Computed values

Q: What does rev-vdW-DF2 give for In₄Sb₄SeS₃ in Cm?
A: The average electron effective mass is 0.50 m0.